HSE06 on r2SCAN+rVV10 geometries gives Hf0.5Zr0.5O2 + 9.38 at.% Zn (cation basis), orthorhombic Pbca, antipolar, with 4.69% of O sites empty to balance the dopant charge (relaxed lattice parameters and positions (zero stress), one Zr15Hf14Zn3O61 SQS, no configurational averaging) (remark: not checked against measurements) a relative energy (polar Pca2_1 phase = 0) of -8.4 meV per formula unit.

DFT-r2SCAN predicts that Sn-doped monoclinic Hf0.5Zr0.5O2 (P21/c) with 6.25% of cation sites doped and uncompensated O vacancies on 3.12% of O sites (relaxed lattice parameters and positions (zero stress), one Hf15Zr15Sn2O62 SQS, no configurational averaging) (remark: not checked against measurements) has a relative energy (polar Pca2_1 phase = 0) of -33.1 meV per formula unit.

DFT-PBEsol gives monoclinic ZrO2, space group P21/c, with Ti substituted on 12.5% of the cation sublattice (relaxed lattice parameters and positions (zero stress), one Zr28Ti4O64 SQS, no configurational averaging) (remark: not checked against measurements) a relative energy (polar Pca2_1 phase = 0) of -58.0 meV per formula unit.

DFT (LDA) predicts that antipolar orthorhombic (Pbca) ZrO2 with Sc on 6.25% of the cation sites and compensating vacancies on 1.56% of the O sites (stress-free, one quasi-random Zr30Sc2O63 cell) (remark: not checked against measurements) has a relative energy (polar Pca2_1 phase = 0) of -9.6 meV per formula unit.